Simulation summary

MnWO4 (space group I41md) by PBE+U -> lead of the best altermagnetic order over the best other 1.6 meV per magnetic atom, mean altermagnetic splitting 0.083 eV, largest altermagnetic splitting 0.53 eV
Co2CrF6 (space group P42/mnm) by PBE+U -> lead of the best altermagnetic order over the best other 7.4 meV per magnetic atom, mean altermagnetic splitting 0.075 eV, largest altermagnetic splitting 0.19 eV